| Crystal | System | Functional | Remark | Net Ir growth per cycle (200 °C) [atoms/nm²] | Net Ir growth per cycle (300 °C) [atoms/nm²] | Net Ir growth per cycle (400 °C) [atoms/nm²] |
|---|---|---|---|---|---|---|
| thermal atomic layer deposition of Ir on Ir(211) from Ir(acac)(CO)$_2$ and B$_2$H$_6$, with the metal precursor dosed first | doses: 10 Pa for 2 s then 100 Pa for 10 s, with 5 s purges, acac: acetylacetonate | a mean-field microkinetic model on RPBE//rev-vdW-DF2 (worse than guessing on published processes) | this model missed its lab check; every site acts as a step edge in the model; the precursor already loosens a ligand as it lands; the model has no sink for the precursor's carbon, so any that stays limits growth; saturation is unsure, as dense layers rebuild the surface; no growth of Ir, with solid B favoured; that may be false, as this functional puts deposition too far uphill | 0.00 | 0.00 | 0.00 |